1. AcOBr (P4/nmm), (100) surface, 6.4 Å film: hybrid DFT (HSE06) surface formation energy 0.70 J m-2
2. (110)-oriented AuIr2Zn3 surface (No. 123), 4.4 Å film: DFT (r2SCAN) surface formation energy 1.59 J m-2
3. (001)-oriented BaO3Sn2 surface (No. 74), 5.1 Å film: DFT (r2SCAN) surface formation energy 0.30 J m-2
4. (11-20)-oriented CaSi2SrZn2 surface (No. 164), 4.2 Å film: BEEF-vdW (remark: doubtful: it includes the strain energy of another functional's geometry) surface formation energy 0.96 J m-2
5. CaIrP (P213), (001) surface, 12.3 Å film: DFT (r2SCAN) surface formation energy 1.46 J m-2
6. (110)-oriented AlRh2Ta surface (No. 123), 8.1 Å film: r2SCAN+SOC surface formation energy 2.57 J m-2
7. TaSn2 (P6222), (0001) surface, 4.9 Å film: DFT (r2SCAN) surface formation energy 1.16 J m-2
8. (100)-oriented As4BeGe2Zn surface (No. 82), 11.0 Å film: PET-MAD-S 1.6+D3(BJ) (machine-learned potential) surface formation energy 1.27 J m-2
9. (100)-oriented PdSi2Ti2 surface (No. 127), 12.4 Å film: DFT (r2SCAN) surface formation energy 2.15 J m-2
10. (110)-oriented BaGa2Ge2 surface (No. 63), 12.2 Å film: DFT (PBEsol) surface formation energy 0.83 J m-2
11. Cu3Sn (Pm-3m), (111) surface, 6.6 Å film: r2SCAN+SOC surface formation energy 0.81 J m-2
12. ScNi (Pm-3m), (110) surface, 13.3 Å film: DFT (PBEsol) surface formation energy 1.45 J m-2
13. (100)-oriented CHfTi2 surface (No. 65), 6.9 Å film: BLYP (remark: doubtful: it includes the strain energy of another functional's geometry) surface formation energy 1.57 J m-2
14. (11-20)-oriented GaY3Zn2 surface (No. 164), 10.0 Å film: SOGGA (remark: doubtful: it includes the strain energy of another functional's geometry) surface formation energy 1.27 J m-2
15. calcium hexafluorotitanate (CaTiF6) (No. 12), (100) facet, 8.2 Å film: DFT (PBEsol) surface formation energy 0.25 J m-2
16. Mn2ZnC (R3m), (11-20) surface, 8.4 Å film: DFT (PBEsol) surface formation energy 2.33 J m-2
17. (11-20)-oriented Au2InSb surface (No. 187), 4.3 Å film: DFT (LDA) (remark: doubtful: it includes the strain energy of another functional's geometry) surface formation energy 0.93 J m-2
18. (100)-oriented Cu3Ti surface (No. 59), 6.4 Å film: DFT (PBEsol) surface formation energy 2.02 J m-2
19. (001)-oriented Co8Cu surface (No. 139), 7.0 Å film: SevenNet-l3i5 (machine-learned potential) surface formation energy 2.21 J m-2
20. (11-20)-oriented CoMo2NiSi2 surface (No. 160), 5.8 Å film: DFT (PBEsol) surface formation energy 2.13 J m-2
21. (110)-oriented IrNbTaTi surface (No. 216), 6.7 Å film: DFT (r2SCAN) surface formation energy 2.58 J m-2
22. (010)-oriented HgSSe2Zn2 surface (No. 44), 6.1 Å film: PET-OMat-S (machine-learned potential) surface formation energy 0.29 J m-2
23. In6PSb5 (C2), (100) surface, 6.8 Å film: MS-PBEl (remark: doubtful: it includes the strain energy of another functional's geometry) surface formation energy 0.40 J m-2
24. ScFeIrRh (F-43m), (110) surface, 8.7 Å film: DFT (r2SCAN) surface formation energy 1.83 J m-2
25. Mn2Fe5Al (I4/mmm), (100) surface, 3.9 Å film: HISS (remark: doubtful: it includes the strain energy of another functional's geometry) surface formation energy 1.05 J m-2
26. (001)-oriented IrPt surface (No. 141), 15.5 Å film: hybrid DFT (HSE06) (remark: doubtful: it includes the strain energy of another functional's geometry) surface formation energy 2.74 J m-2
27. (100)-oriented Rh3W surface (No. 59), 6.5 Å film: hybrid DFT (HSE06) (remark: doubtful: it includes the strain energy of another functional's geometry) surface formation energy 2.77 J m-2
28. (001)-oriented BiGeY surface (No. 63), 8.3 Å film: vdW-DF-cx (remark: doubtful: it includes the strain energy of another functional's geometry) surface formation energy 0.91 J m-2
29. (11-20)-oriented AgIn2Ni2 surface (No. 156), 8.6 Å film: DFT (LDA) (remark: doubtful: it includes the strain energy of another functional's geometry) surface formation energy 1.31 J m-2
30. MgO2 (Pa-3), (110) surface, 6.8 Å film: DFT (r2SCAN) surface formation energy 1.97 J m-2
31. (100)-oriented Mg4NiO5 surface (No. 12), 12.8 Å film: SevenNet-l3i5+D3(BJ) (machine-learned potential) surface formation energy 3.36 J m-2
32. PdNi3 (R-3m), (11-20) surface, 5.1 Å film: hybrid DFT (HSE06) (remark: doubtful: it includes the strain energy of another functional's geometry) surface formation energy 1.54 J m-2